compound	symmetry	system	method	remark	result
W4Mo	I4/mmm	(107) surface	r²SCAN	-	vacuum work function 4.37 eV
ReGeSb(110) surface	P4/nmm	-	GGA-PBEsol	perhaps lowered by a distortion	surface energy 0.80 J/m2
Ni<sub>3</sub>Ru<sub>2</sub>Al<sub>6</sub>(112) surface	Immm	spin-paired calculation	r²SCAN	-	surface energy 2.14 J/m2
LiHg<sub>2</sub>InS<sub>4</sub>	I-4	-	r2SCAN+rVV10	-	heat of formation -0.66 eV/atom